compound	case	method	remark	total electron-impact ionization cross section at the peak [Å²]	energy of the electron-impact ionisation cross-section maximum [eV]
gaseous ZnEt2(NMe3)	name: diethyl(trimethylamine)zinc	binary-encounter-Bethe (BEB) theory on Hartree-Fock orbitals with an ωB97M-V threshold	not checked against measurements	24.8	76